AgAuHgP₂ (space group #63) was studied in r2SCAN with spin-orbit coupling, where its VBM spin splitting (r2SCAN) equals 0.000 meV, its Rashba spin-orbit coupling strength at the top of the valence band in r2SCAN equals 0.00 eV Å, its CB-edge spin splitting Δc from r2SCAN equals 0.000 meV, its CBM Rashba splitting parameter calculated with r²SCAN equals 0.00 eV Å and its valley splitting Δv of the valence band edge at the r²SCAN level equals 0.000 meV. Within r²SCAN, clinocervantite (SbO₂) (non-spin-polarized) is found to have a shear modulus of 74.7 GPa and a Young's modulus of elasticity of 181 GPa. Within r2SCANh, Li₃Ba₂NbN₄ (space group #15) is found to have a heat of formation of -0.99 eV per atom. CsRuBrF₅ (space group #11) was studied in r2SCAN+rVV10, where its density equals 4.53 g/cm³, its energy relative to the most stable decomposition products equals 19 meV atom⁻¹ and its cohesive energy Ec equals 3.80 eV per atom. Within HSE06+D3, KLa₂I₅ (space group #140) is found to have a magnetization M of 0.00 Bohr magnetons per atom. K₃I₅ (space group #123) was studied in r2SCAN+rVV10, where its heat of formation equals -1.22 eV per atom. Within r2SCAN+U, CuFe₂(AsO₄)₂(OH)₂ (space group #2) is found to have a density of 4.34 g/cm³ and an energy relative to the most stable decomposition products of -27 meV atom⁻¹. Within r²SCAN, RuNbO4 (space group Cmmm) is found to have a volume per atom of 11.2 A^3/atom. Within r2SCAN+U, CoMoCl₅ (space group #63) is found to have a volume per atom of 26.9 A^3/atom. Within GGA-PBEsol, Sc₃Zr₅Co₄Si₈ (space group #6) is found to have a volume per atom of 15.7 A^3/atom. SrF₂ (space group #129) was studied in PBE0, where its magnetization M equals 0.00 Bohr magnetons per atom. Ruddlesden-Popper Ba₂PbO₄ was studied in HSE, where its magnetization M equals 0.00 Bohr magnetons per atom.